[DFT (PBEsol)] zinc-blende ZnSe, N atom occupying a Se lattice site (NSe), q = -1: on-site IFC of N (isotropic) = 14.2 eV/Å²